DFT results

- lanthanum(III) selenite (Pnma, no. 62), substitutional N impurity at the O site, 8d (0.07, 0.04, 0.85), at the defect's most favourable chemical potentials: r2SCAN with HSE06 band edges (remark: further charges may be stable) formation energy with Fermi level at valence band top (charge +3) 0.39 eV, formation energy with Fermi level at valence band top (charge +2) 0.90 eV, formation energy with Fermi level at valence band top (charge +1) 1.93 eV, formation energy with Fermi level at valence band top (charge -1) 5.73 eV
- Bi2CuSbO6 (P21/c, no. 14), missing Bi atom, growth conditions giving the lowest defect formation energy: r2SCAN with HSE06 band edges (remark: further charges may be stable) formation energy with Fermi level at valence band top (charge -2) 2.93 eV, formation energy with Fermi level at valence band top (charge -3) 4.66 eV
- Bi2O2(TeO3) (Aem2), Cl on O's site, site 4c at 0.21 0.25 0.35, in the growth that favours it most: r2SCAN+rVV10 with HSE06 band edges formation energy with Fermi level at valence band top (charge +1) -1.03 eV, formation energy with Fermi level at valence band top (charge -1) 4.46 eV
- pyrophyllite dehydroxylate (Al2Si4O11), substitutional Cl impurity at the O site, 1a site at x = 0, y = 0, z = 0, growth conditions giving the lowest defect formation energy: r2SCAN+rVV10 with HSE06 band edges (remark: further charges may be stable) formation energy with Fermi level at valence band top (charge +1) -2.61 eV, formation energy with Fermi level at valence band top (charge 0) 1.84 eV, formation energy with Fermi level at valence band top (charge -1) 6.24 eV
- CuGaSeS (I212121), F on S's site, in the growth that favours it most: r2SCAN with HSE06 band edges formation energy with Fermi level at valence band top (charge +1) 0.66 eV, formation energy with Fermi level at valence band top (charge 0) 2.19 eV, formation energy with Fermi level at valence band top (charge -1) 3.07 eV
- In7AlP8 (F-43m, no. 216), interstitial H, growth conditions giving the lowest defect formation energy: r2SCAN+rVV10 with HSE06 band edges formation energy with Fermi level at valence band top (charge +1) 0.82 eV, formation energy with Fermi level at valence band top (charge -1) 3.09 eV
- RbDyS2 (R-3m), S vacancy, in the growth that favours it most: r2SCAN+rVV10 with HSE06 band edges (remark: further charges may be stable) formation energy with Fermi level at valence band top (charge +2) -3.26 eV, formation energy with Fermi level at valence band top (charge +1) -1.49 eV, formation energy with Fermi level at valence band top (charge 0) 1.35 eV
- arsenopyrite-type FeSbS, substitutional Cl impurity at the S site, growth conditions giving the lowest defect formation energy: r2SCAN with HSE06 band edges formation energy with Fermi level at valence band top (charge +1) 0.91 eV, formation energy with Fermi level at valence band top (charge 0) 1.56 eV, formation energy with Fermi level at valence band top (charge -1) 2.85 eV
- In2Si2O7 (C2/m), Er on In's site, in the growth that favours it most: r2SCAN with HSE06 band edges formation energy with Fermi level at valence band top (charge 0) 0.09 eV
- InAlN2 (I-42d, no. 122), interstitial H, growth conditions giving the lowest defect formation energy: r2SCAN with HSE06 band edges formation energy with Fermi level at valence band top (charge +1) -0.51 eV, formation energy with Fermi level at valence band top (charge 0) 2.00 eV, formation energy with Fermi level at valence band top (charge -1) 5.22 eV
- Ti3O3N2 (Cmcm, no. 63), Ti interstitial, chemical potential limit: equilibrium with host decomposition phases: r2SCAN with HSE06 band edges (remark: further charges may be stable) formation energy with Fermi level at valence band top (charge +4) -5.75 eV, formation energy with Fermi level at valence band top (charge +3) -3.90 eV, formation energy with Fermi level at valence band top (charge +2) -1.84 eV
- 6H-carborundum (P63mc, no. 186), substitutional Co impurity at the Si site, 2b position, (x, y, z) = (1/3, 2/3, 0.17), growth chemical potentials giving the defect its lowest E_form: r2SCAN with HSE06 band edges formation energy with Fermi level at valence band top (charge +1) 2.43 eV, formation energy with Fermi level at valence band top (charge 0) 3.77 eV, formation energy with Fermi level at valence band top (charge -1) 5.58 eV, formation energy with Fermi level at valence band top (charge -2) 7.86 eV